## α-cristobalite SiO2(101) with 4.9 Q³ silanols/nm², surface O atom (bonded to H and Si, and to Hf of the adsorbate; level with the adsorbate-free surface's top heavy atom) beside the adsorbed product of the step Hf-O-H* + LaCp3 → Hf-O-La(C5H5)2* + CpH (earlier: HfCl4 binds at O-H and loses Cl as HCl, then H2O replaces the grafted group's Cl with OH, releasing HCl (three times)), coverage = 0.61/nm2
r2SCAN ΔSCF on r2SCAN+rVV10 geometries results
remark: its lab check passed, but had no case like this; the product may have lower forms
oxygen 1s ionisation energy referred to the adsorbate-free surface's vacuum level after calibration against a single measured line: 539.66 eV
O 1s binding energy shift relative to the substrate peak: 1.69 eV
initial-state part of BE(O 1s) − BE(substrate O 1s): 1.53 eV
core-hole screening contribution to the O 1s BE shift relative to the substrate signal: 0.16 eV